Formula; Space group; Functional; Shear modulus G [GPa]; Modulus of elasticity in tension [GPa]
Ba2La2Cu2Ti2O11; P4/mmm, No. 123; DFT-r2SCAN; 82; 208
cation-ordered wurtzite Zn3WN4; -; r2SCAN+rVV10; 65; 174